DFT results

amorphous SiO$_{2}$ with 4.1 OH per 100 Å² of surface, reaction O-H* + MoCl5 → O-MoCl4* + HCl at a full inhibitor layer of HCOOH (bound by HCOOH + OH* → CHO2* + H2O; 4.1 per nm²), less one molecule per cell,, simulation cell cross-section 1.45 nm²; r2SCAN+rVV10 (remark: one patch of a glass that a learned potential made; the slab has a lower form); Bader charge of the reacting O atom at the transition state -1.39 e; Bader charge of the reacting H atom at the transition state 0.52 e; Bader charge of the reacting Mo atom at the transition state 2.18 e; Bader charge of the reacting Cl atom at the transition state -0.47 e
bare Cu(111), reaction C6H4N3* + H2O → benzotriazole + OH* at a full inhibitor layer of benzotriazole (bound by benzotriazole → C6H4N3* + ½ H2; 4.7 per nm²), 1.48 nm² cell; r2SCAN+rVV10; Bader charge of the reacting O atom at the transition state -1.21 e; Bader charge of the reacting H atom at the transition state 0.60 e
amorphous InGaZnO$_{4}$ with 6.9×10¹⁴ OH/cm², reaction O-H* + O-AlMe2* → (O)2AlMe* + CH4 (later ligand exchange; following O-H* + AlMe3 → O-AlMe2* + CH4; the grafted Al is bonded to one O and one OH of the surface), periodic surface cell, 1.16 nm²; r2SCAN+rVV10 (remark: one patch of a glass that a learned potential made); Bader charge of the reacting O atom at the transition state -1.24 e; Bader charge of the reacting H atom at the transition state 0.41 e; Bader charge of the reacting Al atom at the transition state 2.49 e; Bader charge of the reacting C atom at the transition state -0.63 e
β-Si$_{3}$N$_{4}$(0001) with 6.0 OH/nm² and 6.0 NH/nm², reaction O-H* + MoCp2H2 → O-MoH2(C5H5)* + CpH (MoCp2H2 = bis(cyclopentadienyl)dihydridomolybdenum), simulation cell cross-section 1.50 nm²; r2SCAN+rVV10 (remark: the slab has a lower form); Bader charge of the reacting O atom at the transition state -1.58 e; Bader charge of the reacting H atom at the transition state 0.13 e; Bader charge of the reacting Mo atom at the transition state 1.48 e
amorphous TiO$_{2}$ with 4.1 OH per 100 Å² of surface, reaction O-H* + Hf(NMe2)4 → O-Hf(NMe2)3* + HNMe2 (Hf(NMe2)4 = tetrakis(dimethylamido)hafnium) at a full inhibitor layer of butylphosphonic acid (bound by BuPO3H2 + OH* → PC4H10O3* + H2O; 3.4 per nm²), less one molecule per cell,, simulation cell cross-section 1.46 nm²; r2SCAN+rVV10 (remark: an unconfirmed saddle; one patch of a glass that a learned potential made; the reference layer relaxed to a lower form); Bader charge of the reacting O atom at the transition state -1.18 e; Bader charge of the reacting H atom at the transition state 0.58 e; Bader charge of the reacting Hf atom at the transition state 2.50 e; Bader charge of the reacting N atom at the transition state -1.24 e
Cu$_{2}$O(100) with 5.6 bridging OH per 100 Å² (model for the native oxide on copper), reaction C3H9OSi* + H2 → C3H10OSi + H* at a full inhibitor layer of (dimethylamino)trimethylsilane (bound by SiMe3(NMe2) + H* → SiC3H9* + C2H7N; 2.8 per nm²), simulation cell cross-section 1.43 nm²; r2SCAN+rVV10; Bader charge of the reacting O atom at the transition state -1.45 e
amorphous HfO2 with 6.7 OH per nm², reaction [C4H9O3P]H* + HfCl4 → [C4H9O3P]HfCl3* + HCl at a full inhibitor layer of butylphosphonic acid (bound by BuPO3H2 + OH* → PC4H10O3* + H2O; 3.3 per nm²), less one molecule per cell,, 1.19 nm² cell; r2SCAN+rVV10 (remark: one patch of a glass that a learned potential made; the reference layer relaxed to a lower form); Bader charge of the reacting O atom at the transition state -1.49 e; Bader charge of the reacting H atom at the transition state 0.47 e; Bader charge of the reacting Hf atom at the transition state 2.57 e; Bader charge of the reacting Cl atom at the transition state -0.52 e
amorphous Al$_{2}$O$_{3}$ with 7.2 OH per 100 Å² of surface, reaction O-H* + Hf(MeCp)2Me(OMe) → O-Hf(MeCp)2(OMe)* + CH4 (Hf(MeCp)2Me(OMe) = methoxo(methyl)bis(methylcyclopentadienyl)hafnium), simulation cell cross-section 2.22 nm²; r2SCAN+rVV10 (remark: one patch of a glass that a learned potential made; the slab has a lower form); Bader charge of the reacting O atom at the transition state -1.42 e; Bader charge of the reacting H atom at the transition state 0.50 e; Bader charge of the reacting Hf atom at the transition state 2.33 e; Bader charge of the reacting C atom at the transition state -0.46 e
bare Ru(0001) slab, reaction RuO4 → RuO3* + O* at a full inhibitor layer of benzenethiol (bound by PhSH → C6H5* + S* + ½ H2; 1.9 per nm²), simulation cell cross-section 1.57 nm²; r2SCAN+rVV10; Bader charge of the reacting O atom at the transition state -0.90 e
NiO (100) surface, no adsorbates, etch step *Ni + *OH + HCl(g) → *Ni-Cl + H2O(g) (HCl turning OH into H2O; once the site has reacted with 1 HCl), 1.38 nm^2 surface supercell; r2SCAN+rVV10 (remark: no Hubbard U); Bader charge of the reacting O atom at the transition state -1.28 e; Bader charge of the reacting Cl atom at the transition state -0.54 e; Bader charge of the reacting H atom at the transition state 0.48 e
native oxide of molybdenum, modeled as amorphous MoO$_{3}$ with 4.1 OH per nm², reaction O-[C6H11]* + MoO2Cl2 → O-MoO2Cl* + [C6H11]Cl at a full inhibitor layer of 3-hexyne (bound by hexyne + H* → C6H11*; 2.7 per nm²), less one molecule per cell,, simulation cell cross-section 1.46 nm²; r2SCAN+rVV10 (remark: an unconfirmed saddle; one patch of a glass that a learned potential made); Bader charge of the reacting O atom at the transition state -1.00 e; Bader charge of the reacting C atom at the transition state 0.19 e; Bader charge of the reacting Mo atom at the transition state 2.42 e; Bader charge of the reacting Cl atom at the transition state -0.20 e
hydroxylated ZrO$_{2}$(-111) in the monoclinic phase, with 4.5 bridging OH/nm², reaction O-H* + HfCp2Me2 → O-Hf(C5H5)2Me* + CH4 (HfCp2Me2 = bis(cyclopentadienyl)dimethylhafnium), simulation cell cross-section 1.33 nm²; r2SCAN+rVV10; Bader charge of the reacting O atom at the transition state -1.29 e; Bader charge of the reacting H atom at the transition state 0.48 e; Bader charge of the reacting Hf atom at the transition state 2.26 e; Bader charge of the reacting C atom at the transition state -0.41 e
wurtzite-type CoO(0001) surface with a bridging OH coverage of 5.7 nm⁻² (model of the native oxide of Co), reaction OH* + aniline → NHPh* + H2O, simulation cell cross-section 1.40 nm²; r2SCAN+rVV10; Bader charge of the reacting O atom at the transition state -1.26 e; Bader charge of the reacting N atom at the transition state -1.23 e; Bader charge of the reacting H atom at the transition state 0.59 e
amorphous Ta2O5 with 4.7 OH per nm², reaction O-H* + MoO2Cl2 → O-MoO2Cl* + HCl at a full inhibitor layer of bis(dimethylamino)dimethylsilane (bound by SiMe2(NMe2)2 + H* → SiC4H12N* + C2H7N; 3.1 per nm²), less one molecule per cell,, 1.27 nm² cell; r2SCAN+rVV10 (remark: one patch of a glass that a learned potential made; the slab has a lower form); Bader charge of the reacting O atom at the transition state -1.20 e; Bader charge of the reacting H atom at the transition state 0.53 e; Bader charge of the reacting Mo atom at the transition state 2.56 e; Bader charge of the reacting Cl atom at the transition state -0.57 e